ScAg₈Zn₄ in I4/mmm, #139 / r2SCAN / plasma frequency: 5.63 eV / square root of the mean-square Fermi velocity: 7.40 ×10⁵ m/s / ρλ: 12.1 ×10⁻¹⁶ Ω m² / ω_p,min: 5.52 eV / largest principal value of ω_p: 5.84 eV / ρ × λ (best axis): 11.7 ×10⁻¹⁶ Ω m²